Relaxed structures from a DFT study of these cases:
- W on Zn's site with added H near the interface of amorphous Al2O3 on amorphous InGaZn4O7
- W on Zn's site near the interface of amorphous Al2O3 on amorphous InGaZn4O7

They can include metastable forms and reference structures, such as a clean host or a free molecule. Learned potentials proposed many of the starting structures, and made any amorphous part.

A periodic cell (Al52Ga11HIn11O155WZn43, charge +3, net moment 2 μB), relaxed in r2SCAN:
274
Lattice="11 0 0 0 11 0 0 0 25.5228" pbc="T T T"
O 2.198 0.33 0.018
Al 3.636 1.365 0.047
Zn 3.59 4.397 0.05
Zn 0.563 1.331 0.179
O 5.544 3.92 0.172
O 8.568 7.754 0.188
Zn 2.291 6.94 0.334
Al 10.692 4.587 0.356
Zn 10.53 7.908 0.421
Zn 5.104 8.649 0.387
Ga 6.657 0.503 0.515
O 7.007 9.731 0.603
In 7.559 5.821 0.656
O 3.221 8.831 0.788
Zn 8.634 2.321 1.396
O 3 5.595 1.45
O 6.028 7.203 1.441
O 3.96 1.898 1.709
O 10.432 1.562 1.825
O 6.891 1.366 2.128
O 7.776 3.99 2.06
O 0.87 7.604 2.096
In 7.75 8.451 2.137
In 5.731 3.192 2.25
O 10.853 4.472 2.155
Zn 4.474 6.517 2.365
Zn 1.357 5.708 2.565
O 8.724 6.617 2.61
Zn 2.364 8.872 2.597
Zn 10.667 10.895 2.758
Ga 3.056 0.946 3.019
O 9.534 9.354 3.01
O 1.664 10.674 3.01
Zn 0.345 2.772 3.157
O 4.904 4.87 3.301
Zn 10.472 7.646 3.491
In 8.967 4.804 3.625
O 3.797 7.893 3.617
O 6.958 9.57 3.692
Zn 6.334 0.6 3.836
O 4.401 10.968 3.808
O 2.158 2.387 3.854
O 5.468 2.486 4.387
O 1.957 5.434 4.443
Zn 5.232 8.983 4.402
In 3.467 3.837 4.592
O 10.221 3.359 4.721
Ga 8.661 9.986 4.656
O 10.3 0.159 4.805
Zn 5.773 5.754 4.796
O 0.969 8.388 4.834
Zn 1.107 10.341 4.998
O 9.968 6.332 5.074
Zn 2.629 7.258 5.058
O 7.581 4.992 5.261
O 7.66 0.408 5.393
O 6.392 7.374 5.56
Zn 4.292 0.554 5.664
In 0.391 4.821 5.75
Zn 9.406 1.564 5.883
Ga 8.166 6.831 5.903
O 8.929 8.66 5.94
In 6.447 3.244 6.142
O 4.651 4.662 6.06
O 2.421 0.209 6.163
O 4.972 9.726 6.212
In 10.832 7.973 6.56
O 1.812 3.545 6.704
Zn 1.409 1.655 6.77
O 3.27 7.634 6.84
Zn 6.588 10.734 6.89
O 5.388 1.434 7.052
O 8.208 2.489 7.118
Zn 5.311 8.046 7.142
Zn 2.888 9.566 7.323
O 0.572 6.149 7.444
O 10.707 1.446 7.593
O 0.895 9.303 7.693
O 8.673 6.767 7.75
Zn 4.64 5.073 7.934
O 6.214 3.998 8.208
Zn 2.307 6.786 8.248
Zn 4.171 1.163 8.528
Zn 9.693 2.852 8.509
Ga 1.946 3.757 8.549
O 5.574 6.707 8.516
O 6.705 9.598 8.456
Zn 0.058 10.787 8.561
Zn 6.969 2.281 8.69
Zn 7.282 5.56 8.795
Zn 10.236 5.707 8.908
O 3.848 10.264 8.927
In 8.322 8.443 9.004
O 2.608 2.127 9.07
O 3.121 5.042 9.149
O 8.791 4.452 9.347
O 0.377 3.977 9.447
O 9.459 10.074 9.616
O 5.645 1.427 9.904
O 8.529 2.018 10.041
O 2.482 7.522 9.981
Zn 5.649 10.291 10.042
Zn 5.575 7.493 10.216
O 1.087 10.876 10.245
O 10.437 7.088 10.276
O 7.489 7.093 10.419
In 2.772 9.53 10.596
Ga 8.5 0.315 10.698
In 2.013 1.585 10.992
Ga 8.428 3.657 11.055
Zn 3.388 5.156 11.11
Ga 1.068 7.185 11.087
O 4.738 8.799 11.243
Ga 5.446 2.517 11.317
Zn 10.693 9.819 11.296
O 6.618 3.945 11.366
Zn 0.348 4.367 11.382
O 7.062 10.476 11.385
O 3.447 0.246 11.731
Zn 8.954 6.938 11.702
O 3.812 3.291 11.805
O 9.553 4.906 11.88
O 1.178 8.763 12.019
O 9.687 0.277 12.11
O 1.683 5.702 12.103
O 0.649 2.607 12.166
O 4.832 5.979 12.383
O 9.377 8.615 12.657
O 8.423 2.562 12.907
Zn 6.62 5.186 12.867
Ga 10.113 1.803 13.021
Zn 4.858 8.117 13.016
Zn 7.824 9.72 12.991
O 5.521 1.64 13.151
H 4.278 6.051 13.182
Al 4.064 0.444 13.316
O 8 6.229 13.67
Zn 0.012 8.616 13.673
Zn 9.68 5.28 13.816
W 4.261 3.25 13.892
O 3.092 7.486 13.874
O 3.084 1.696 14.038
Al 1.945 6.092 14.041
O 6.474 8.512 14.097
Ga 7.16 2.09 14.157
Zn 1.344 2.696 14.223
O 2.722 4.424 14.219
O 0.213 6.716 14.222
O 4.251 9.981 14.32
O 0.096 1.175 14.384
O 6.127 3.922 14.422
O 10.61 3.805 14.47
O 7.216 10.925 14.564
O 1.28 9.627 14.802
Al 7.646 7.414 14.97
Al 2.874 8.871 14.96
Al 5.851 9.893 15.278
Al 0.347 10.954 15.554
O 7.87 1.952 15.855
O 1.812 5.984 15.945
O 9.153 7.778 15.852
O 4.295 3.037 15.95
O 4.358 5.561 16.021
O 9.687 10.379 15.953
Al 8.165 0.234 16.072
Al 6.024 4.929 16.066
O 6.704 6.56 16.146
Al 0.174 6.77 16.057
Al 10.769 3.832 16.2
Al 2.923 4.387 16.205
O 1.479 3.217 16.272
O 5.327 0.199 16.552
O 3.229 8.381 16.593
O 10.181 5.464 16.69
O 6.564 9.044 16.681
O 0.89 0.529 17.035
O 7.469 4.294 16.964
Al 9.751 8.956 17.019
Al 4.778 1.797 17.118
O 0.384 8.242 17.068
O 9.847 2.929 17.32
Al 3.545 6.463 17.431
Al 1.585 1.973 17.586
Al 7.962 2.624 17.571
Al 8.669 5.404 17.654
O 7.744 0.121 17.791
Al 6.439 7.536 17.779
Al 1.969 8.66 17.868
O 3.261 1.538 17.975
O 3.07 4.705 17.953
Al 6.114 10.327 18.022
O 6.102 2.498 18.116
O 5.073 6.543 18.394
O 7.812 6.67 18.526
O 2.449 7.183 18.629
O 9.47 9.468 18.684
O 2.273 10.059 18.847
O 1.079 2.948 18.953
O 5.892 8.855 19.02
O 8.739 1.975 19.16
Al 10.192 3.102 19.185
O 9.179 4.62 19.186
O 5.145 0.234 19.337
Al 8.954 0.202 19.295
Al 3.368 0.37 19.303
Al 2.509 4.19 19.536
Al 5.735 3.135 19.722
O 6.462 4.73 20.05
O 3.944 3.11 20.119
O 1.126 5.309 20.077
Al 5.193 5.961 20.071
O 0.734 8.435 20.111
Al 10.001 8.542 20.084
Al 8.154 5.671 20.211
O 10.685 0.295 20.259
Al 2.021 6.97 20.342
Al 1.197 10.164 20.433
O 9.302 7.045 20.483
O 3.573 5.594 20.628
Al 5.023 8.671 20.57
O 7.765 10.8 20.577
O 2.453 0.447 20.809
Al 6.14 0.388 20.937
O 10.539 3.051 20.997
O 3.297 8.355 20.975
O 5.941 2.122 21.15
O 5.868 7.194 21.162
Al 0.569 4.4 21.455
Al 10.762 1.443 21.707
O 9.557 9.221 21.673
O 5.283 10.009 21.655
Al 4.286 2.651 21.865
O 2.187 3.792 22.053
O 8.372 5.583 22.058
O 1.829 6.656 22.147
Al 9.037 7.327 22.219
Al 8.414 10.488 22.254
O 0.96 10.09 22.361
O 9.243 1.133 22.538
Al 3.294 5.357 22.519
Al 2.366 0.336 22.601
O 3.987 1.161 22.773
O 4.724 4.113 22.816
Al 2.969 8.093 22.754
O 6.831 0.352 22.968
O 1.087 1.628 22.967
O 10.789 4.849 22.99
O 7.632 7.985 23.001
O 4.218 6.859 23.145
Al 5.98 7.251 23.082
O 10.439 7.52 23.309
O 7.562 3.401 23.4
Al 8.964 4.599 23.359
Al 10.625 9.34 23.393
Al 5.068 10.574 23.399
Al 7.903 1.683 23.549
O 3.26 9.865 23.502
Al 0.819 6.375 23.673
Al 1.664 3.281 23.789
O 8.965 9.967 23.925
Al 6.053 4.245 23.996
O 2.299 5.115 24.105
O 5.759 8.892 24.103
O 6.54 5.912 24.207
O 1.939 7.885 24.234
Al 7.708 8.898 24.576
O 3.052 2.751 24.753
Al 2.133 9.582 25.032
O 5.062 0.425 25.096
O 0.416 3.172 25.122
O 9.08 4.738 25.144
O 0.308 9.569 25.107
O 8.015 1.484 25.274
O 0.358 6.153 25.447

A periodic cell (Al52Ga11HIn11O155WZn43, charge +2, net moment 1 μB), relaxed in r2SCAN:
274
Lattice="11 0 0 0 11 0 0 0 25.5228" pbc="T T T"
Al 3.638 1.368 0.039
Zn 3.588 4.412 0.041
Zn 0.568 1.352 0.173
O 5.548 3.94 0.172
O 8.559 7.747 0.18
Al 10.687 4.593 0.354
Zn 2.272 6.959 0.356
Zn 10.519 7.903 0.425
Zn 5.1 8.654 0.374
Ga 6.66 0.502 0.514
In 7.553 5.818 0.645
O 7.003 9.729 0.593
O 3.219 8.847 0.787
Zn 8.631 2.328 1.399
O 2.997 5.602 1.449
O 6.023 7.205 1.434
O 3.959 1.895 1.701
O 10.434 1.574 1.819
O 6.888 1.378 2.119
O 7.773 4.002 2.058
O 0.881 7.604 2.096
In 7.75 8.454 2.128
In 5.722 3.202 2.249
O 10.846 4.479 2.154
Zn 4.468 6.53 2.365
Zn 1.357 5.704 2.572
O 8.729 6.626 2.607
Zn 2.361 8.893 2.601
Zn 10.679 10.904 2.75
Ga 3.057 0.964 3.03
O 9.54 9.365 2.984
O 1.667 10.692 3.014
Zn 0.34 2.78 3.164
O 4.89 4.88 3.297
Zn 10.472 7.661 3.488
In 8.963 4.814 3.627
O 3.795 7.911 3.613
O 6.965 9.599 3.663
Zn 6.329 0.628 3.836
O 2.163 2.42 3.835
O 4.403 10.985 3.811
O 5.479 2.511 4.38
Zn 5.252 8.991 4.382
O 1.949 5.447 4.452
In 3.464 3.852 4.612
Ga 8.66 10.011 4.63
O 10.21 3.366 4.723
O 10.292 0.175 4.789
Zn 5.778 5.742 4.788
O 0.952 8.404 4.825
Zn 2.611 7.28 5.046
Zn 1.082 10.366 5.034
O 9.965 6.332 5.069
O 7.585 4.99 5.274
O 7.675 0.45 5.359
O 6.391 7.38 5.503
Zn 4.303 0.547 5.676
In 0.38 4.832 5.763
Zn 9.421 1.595 5.882
Ga 8.154 6.844 5.9
O 8.914 8.666 5.895
O 2.425 0.25 6.148
O 4.659 4.673 6.071
In 6.448 3.246 6.167
O 5.046 9.746 6.188
In 10.8 7.977 6.551
O 1.795 3.595 6.733
O 3.253 7.681 6.825
Zn 1.499 1.685 6.919
Zn 6.635 10.787 6.883
O 5.388 1.465 7.04
Zn 5.3 8.067 7.096
O 8.196 2.463 7.16
Zn 2.848 9.596 7.296
O 0.547 6.175 7.462
O 10.717 1.49 7.585
O 0.848 9.382 7.598
O 8.691 6.788 7.745
Zn 4.668 5.122 7.949
O 6.222 4.014 8.23
Zn 2.296 6.832 8.243
O 5.647 6.771 8.448
Zn 4.182 1.212 8.535
Zn 9.698 2.842 8.535
O 6.827 9.739 8.472
Zn 0.055 10.831 8.542
Ga 1.931 3.846 8.583
Zn 6.961 2.286 8.74
Zn 7.301 5.579 8.805
O 3.845 10.31 8.825
O 2.579 2.171 9.012
Zn 10.242 5.705 8.953
In 8.311 8.44 9.043
O 3.111 5.148 9.108
O 8.791 4.422 9.365
O 0.392 4.046 9.542
O 9.53 10.044 9.643
O 5.652 1.383 9.919
O 2.285 7.692 9.931
Zn 5.666 10.263 10.02
O 8.589 1.945 10.098
O 1.146 10.986 10.204
Zn 5.534 7.398 10.25
O 10.352 7.034 10.387
O 7.529 7.098 10.447
In 2.823 9.606 10.522
Ga 8.506 0.227 10.717
In 2.087 1.729 11.04
Ga 8.404 3.601 11.044
Zn 3.443 5.168 11.112
Ga 1.015 7.204 11.129
O 4.731 8.903 11.166
Zn 10.861 9.954 11.219
Ga 5.374 2.434 11.372
O 6.612 3.798 11.354
O 7.095 10.359 11.384
Zn 0.263 4.386 11.541
O 3.389 0.243 11.713
O 3.723 3.253 11.686
O 4.911 6.267 11.701
Zn 8.926 6.837 11.79
O 9.4 4.863 12.002
O 0.475 2.526 12.107
O 1.682 5.712 12.073
O 0.906 8.711 12.147
O 9.594 10.998 12.235
Zn 6.244 5.233 12.614
Zn 4.78 7.901 12.887
Ga 10.096 1.582 13.013
O 8.467 2.471 13.03
Zn 7.662 9.549 13.003
O 5.408 1.587 13.138
H 4.717 4.743 13.212
Al 3.95 0.481 13.318
O 8.884 8.021 13.441
O 2.973 1.85 13.784
O 3.115 7.527 13.842
Zn 10.836 8.426 13.799
Zn 8.981 4.454 13.902
Al 2.089 6.073 13.949
W 4.305 3.324 14.039
O 7.462 5.657 14.082
O 6.305 8.44 14.095
Ga 7.163 1.822 14.241
Zn 1.252 2.706 14.226
O 2.565 4.337 14.2
O 0.495 6.718 14.441
O 4.144 10.076 14.368
O 0.04 1.144 14.458
O 10.602 3.87 14.546
O 6.248 3.393 14.608
O 7.145 10.868 14.574
O 1.192 9.598 14.788
Al 7.638 7.348 14.897
Al 2.816 8.91 14.913
Al 5.743 9.836 15.273
O 4.6 4.929 15.446
Al 6.41 4.946 15.636
Al 0.259 10.87 15.593
O 8.027 1.765 15.927
O 4.056 2.682 15.909
O 9.612 10.144 15.942
O 2.242 6 16.113
O 6.478 6.654 16.125
Al 8.087 0.032 16.172
Al 3.01 4.241 16.214
Al 0.563 6.662 16.2
O 8.955 7.4 16.236
O 1.496 3.198 16.323
Al 10.828 3.845 16.254
O 5.332 0.161 16.601
O 3.208 8.476 16.572
O 7.805 4.401 16.695
O 6.635 9.1 16.659
O 10.53 5.458 16.902
O 0.859 0.46 17.06
O 0.418 8.213 17.08
Al 9.72 8.765 17.074
Al 4.798 1.747 17.171
O 9.97 2.869 17.342
Al 8.098 2.712 17.476
Al 8.809 5.673 17.516
Al 3.409 6.444 17.51
Al 1.565 1.919 17.606
Al 6.379 7.52 17.709
Al 1.985 8.755 17.847
O 7.738 0.032 17.903
O 3.227 4.649 17.949
O 3.254 1.516 18.032
O 6.159 2.599 18.023
Al 6.106 10.306 18.042
O 4.984 6.543 18.328
O 7.716 6.662 18.544
O 2.372 7.242 18.642
O 9.526 9.449 18.698
O 2.285 10.074 18.915
O 1.131 2.939 18.989
O 5.791 8.835 18.979
O 8.75 1.998 19.135
O 9.185 4.67 19.078
Al 10.202 3.149 19.166
Al 8.961 0.215 19.29
O 5.173 0.277 19.351
Al 3.385 0.387 19.363
Al 2.55 4.156 19.534
Al 5.789 3.131 19.674
O 6.461 4.735 20.028
Al 5.195 5.962 20.011
O 3.992 3.089 20.124
O 1.154 5.313 20.052
Al 8.147 5.675 20.125
Al 10.016 8.559 20.114
O 0.739 8.445 20.201
O 10.697 0.303 20.289
Al 1.995 6.991 20.358
O 9.3 7.057 20.456
Al 1.204 10.175 20.483
O 3.586 5.589 20.607
Al 5.005 8.668 20.566
O 7.8 10.8 20.602
Al 6.176 0.391 20.937
O 2.461 0.456 20.859
O 10.524 3.083 20.988
O 3.291 8.356 20.991
O 6.004 2.132 21.133
O 5.855 7.191 21.134
Al 0.58 4.418 21.435
O 5.297 10.012 21.641
Al 10.763 1.476 21.703
O 9.571 9.222 21.702
Al 4.361 2.641 21.853
O 2.187 3.811 22.039
O 8.383 5.571 22.016
O 1.835 6.644 22.15
Al 9.038 7.306 22.199
Al 8.438 10.498 22.269
O 0.968 10.106 22.414
Al 3.301 5.351 22.498
Al 2.373 0.358 22.639
O 9.258 1.148 22.558
O 4.019 1.168 22.779
O 4.734 4.108 22.814
Al 2.979 8.088 22.761
O 6.839 0.356 22.974
O 1.088 1.657 22.968
O 10.799 4.85 22.983
O 7.637 7.975 22.985
O 4.226 6.85 23.138
Al 5.986 7.243 23.053
Al 8.968 4.604 23.334
O 10.437 7.505 23.305
O 7.563 3.407 23.401
Al 10.623 9.328 23.402
Al 5.078 10.575 23.39
O 3.278 9.864 23.505
Al 7.906 1.691 23.552
Al 0.824 6.369 23.673
Al 1.671 3.3 23.778
O 8.964 9.965 23.941
Al 6.057 4.252 23.993
O 2.307 5.118 24.101
O 5.767 8.886 24.09
O 6.548 5.915 24.191
O 1.946 7.883 24.234
Al 7.702 8.888 24.563
O 3.055 2.758 24.75
Al 2.129 9.582 25.022
O 5.063 0.42 25.097
O 0.426 3.189 25.122
O 9.081 4.744 25.128
O 0.305 9.55 25.122
O 8.016 1.49 25.276
O 0.36 6.156 25.447
O 2.192 0.34 25.497

A periodic cell (Al52Ga11HIn11O155WZn43, charge -3), relaxed in r2SCAN:
274
Lattice="11 0 0 0 11 0 0 0 25.5228" pbc="T T T"
Zn 0.519 1.321 0.111
Zn 3.487 4.423 0.094
O 8.527 7.696 0.149
O 5.461 3.967 0.158
Al 10.644 4.588 0.328
Zn 5.009 8.61 0.35
Ga 6.612 0.442 0.499
Zn 2.093 7.028 0.517
Zn 10.439 7.93 0.621
O 6.964 9.677 0.553
In 7.413 5.7 0.67
O 3.142 8.877 0.797
O 5.835 7.162 1.354
Zn 8.597 2.2 1.465
O 2.845 5.582 1.477
O 3.888 1.837 1.65
O 10.405 1.445 1.683
O 7.639 3.839 1.956
O 6.813 1.298 2.092
O 10.804 4.433 2.094
In 7.668 8.332 2.092
O 0.814 7.591 2.188
In 5.614 3.117 2.298
Zn 4.353 6.464 2.4
O 8.299 6.398 2.484
Zn 1.217 5.669 2.728
Zn 2.339 8.899 2.693
Zn 10.702 10.819 2.732
O 9.519 9.264 2.768
O 1.651 10.69 2.87
Ga 3.008 0.946 3.062
Zn 0.278 2.691 3.102
O 4.73 4.778 3.3
In 8.889 4.646 3.515
O 6.906 9.545 3.559
O 2.116 2.464 3.739
O 3.694 7.843 3.657
O 4.384 10.893 3.693
Zn 6.314 0.516 3.787
Zn 10.494 7.774 3.812
O 9.782 2.899 4.273
O 5.41 2.375 4.391
Zn 5.193 8.941 4.364
Ga 8.62 9.932 4.489
O 1.785 5.444 4.584
O 10.271 0.008 4.707
Zn 5.716 5.703 4.702
O 9.905 6.093 4.731
In 3.257 3.896 4.798
O 0.905 8.41 5.05
O 7.476 4.878 5.127
Zn 2.489 7.244 5.179
O 7.657 0.334 5.29
O 6.366 7.358 5.344
Zn 1.021 10.358 5.339
O 9.047 8.422 5.404
Zn 4.421 0.71 5.532
Zn 9.363 1.542 5.672
Ga 8.185 6.726 5.65
O 2.545 0.479 5.882
In 6.423 3.229 6.133
O 4.697 4.678 6.063
In 0.124 4.85 6.06
O 5.049 9.774 6.152
Zn 1.481 1.78 6.726
O 2.117 3.605 6.739
O 3.376 7.73 6.826
Zn 6.638 10.819 6.901
O 5.429 1.476 7.026
O 8.156 2.376 7.049
Zn 5.41 8.02 7.016
In 10.713 8.322 6.974
Zn 3.126 9.748 7.147
O 10.748 1.561 7.424
O 8.545 6.651 7.445
O 1.135 9.85 7.427
O 0.675 6.455 7.508
Zn 9.764 3.308 7.748
Zn 4.753 5.142 7.944
O 6.286 3.986 8.206
Zn 2.426 6.927 8.272
O 5.707 6.792 8.445
Zn 7.38 5.596 8.52
O 6.955 9.811 8.473
Zn 0.109 0.052 8.594
Zn 4.269 1.33 8.556
Ga 2.075 3.878 8.595
Zn 7.137 2.284 8.742
In 8.629 8.577 8.781
O 4.02 10.406 8.769
Zn 10.461 5.751 8.931
O 3.23 5.235 9.121
O 2.738 2.275 9.176
O 8.927 4.533 9.183
O 0.639 4.22 9.651
O 9.646 10.295 9.771
O 5.746 1.476 9.923
O 2.36 7.816 9.961
Zn 5.83 10.324 10.015
O 8.62 2.044 10.149
Zn 5.794 7.466 10.247
O 1.255 0.088 10.261
O 7.746 7.443 10.356
In 2.962 9.735 10.408
O 10.53 6.933 10.491
Ga 8.568 0.364 10.831
Ga 8.514 3.769 10.81
In 2.149 1.832 11.137
Zn 3.555 5.295 11.085
O 4.838 8.953 11.126
Ga 1.147 7.295 11.197
O 6.744 3.915 11.279
Zn 10.938 10.085 11.265
Ga 5.52 2.549 11.37
O 7.104 10.578 11.514
O 3.548 0.33 11.634
Zn 0.333 4.508 11.558
O 5.066 6.329 11.688
Zn 8.985 6.914 11.705
O 3.851 3.377 11.757
O 9.424 4.902 11.971
O 0.487 2.622 12.196
O 1.818 5.801 12.153
O 0.906 8.787 12.21
O 9.651 0.078 12.374
Zn 6.16 5.08 12.725
Zn 4.82 7.94 12.829
Zn 7.665 9.587 13.008
O 5.491 1.656 13.135
Ga 10.082 1.692 13.11
O 8.446 2.537 13.228
Al 4.038 0.56 13.251
H 4.626 5.016 13.516
O 8.876 8.055 13.483
O 2.952 1.887 13.646
Zn 8.942 4.465 13.841
Zn 10.817 8.481 13.802
W 4.312 3.385 13.925
O 3.162 7.61 13.869
Al 2.132 6.155 13.996
O 6.311 8.472 14.127
Zn 1.277 2.804 14.205
O 7.448 5.663 14.157
Ga 7.106 1.906 14.339
O 2.602 4.417 14.301
O 4.17 10.174 14.325
O 0.532 6.808 14.479
O 0.032 1.286 14.579
O 10.606 3.996 14.556
O 7.123 10.911 14.632
O 1.176 9.697 14.796
O 6.142 3.45 14.854
Al 7.679 7.361 14.878
Al 2.819 9.038 14.867
Al 5.726 9.861 15.277
Al 0.252 10.949 15.629
O 4.022 2.733 15.831
Al 6.349 5.024 15.791
O 7.991 1.782 16.017
O 9.614 10.196 15.987
O 4.56 5.218 16.06
Al 8.054 0.04 16.209
Al 2.981 4.227 16.224
O 2.21 6.021 16.172
Al 0.568 6.693 16.232
O 6.589 6.74 16.189
Al 10.807 3.882 16.254
O 9.017 7.443 16.276
O 1.459 3.21 16.358
O 3.274 8.714 16.508
O 5.311 0.218 16.624
O 6.617 9.165 16.695
O 7.776 4.447 16.803
O 10.531 5.488 16.946
O 0.813 0.484 17.139
Al 4.769 1.823 17.115
O 0.481 8.244 17.125
Al 9.788 8.808 17.09
O 9.951 2.916 17.361
Al 8.08 2.757 17.513
Al 8.816 5.729 17.537
Al 3.588 6.227 17.46
Al 1.545 1.944 17.631
Al 6.41 7.571 17.759
Al 2.114 8.732 17.815
O 7.727 0.033 17.951
O 3.246 1.534 18.024
O 6.122 2.612 18.05
O 3.158 4.535 18.028
Al 6.074 10.352 18.052
O 5.066 6.532 18.411
O 7.749 6.709 18.608
O 2.541 7.211 18.583
O 9.541 9.451 18.724
O 2.316 10.059 18.927
O 5.794 8.868 18.999
O 1.098 2.9 19.051
O 9.186 4.683 19.109
O 8.749 2.003 19.156
Al 10.189 3.161 19.177
Al 8.959 0.212 19.302
O 5.161 0.29 19.39
Al 3.378 0.407 19.368
Al 2.511 4.113 19.612
Al 5.759 3.111 19.698
O 1.131 5.334 20.03
O 6.458 4.704 20.065
Al 8.15 5.679 20.144
Al 5.202 5.937 20.061
Al 10.045 8.537 20.121
O 3.968 3.033 20.172
O 0.771 8.431 20.182
O 10.698 0.308 20.304
Al 2.041 6.979 20.301
O 9.364 7.022 20.483
Al 1.215 10.167 20.48
O 3.582 5.554 20.621
Al 4.996 8.649 20.562
O 7.801 10.798 20.615
O 2.463 0.431 20.885
Al 6.175 0.369 20.962
O 10.476 3.116 21.004
O 3.298 8.318 20.987
O 5.857 7.185 21.149
O 6.009 2.115 21.157
Al 0.513 4.484 21.431
O 5.291 9.985 21.638
Al 10.737 1.501 21.695
O 9.563 9.215 21.688
Al 4.372 2.59 21.877
O 2.115 3.833 21.992
O 8.335 5.582 22.014
O 1.816 6.638 22.128
Al 9.035 7.307 22.206
Al 8.438 10.485 22.277
O 0.947 10.087 22.437
Al 3.256 5.33 22.497
O 9.237 1.15 22.562
Al 2.337 0.336 22.689
O 4.003 1.132 22.793
O 4.689 4.078 22.8
Al 2.962 8.043 22.762
O 1.066 1.668 22.925
O 6.822 0.33 22.957
O 10.732 4.892 22.971
O 7.623 7.978 22.972
O 4.212 6.805 23.122
Al 5.97 7.227 23.057
Al 8.901 4.619 23.347
O 10.434 7.507 23.283
O 7.505 3.392 23.387
Al 10.612 9.302 23.441
Al 5.051 10.514 23.388
O 3.275 9.796 23.465
Al 7.87 1.681 23.554
Al 0.808 6.378 23.699
Al 1.639 3.302 23.753
O 8.954 9.948 23.939
Al 5.992 4.235 23.996
O 2.249 5.097 24.074
O 6.539 5.883 24.147
O 5.727 8.844 24.068
O 1.946 7.837 24.247
Al 7.696 8.853 24.575
O 3.038 2.773 24.715
Al 2.097 9.545 24.998
O 5.019 0.377 25.066
O 0.387 3.189 25.064
O 9.031 4.729 25.113
O 0.284 9.499 25.145
O 2.151 0.35 25.226
O 7.952 1.45 25.261
O 0.291 6.176 25.448
Al 3.598 1.354 25.506
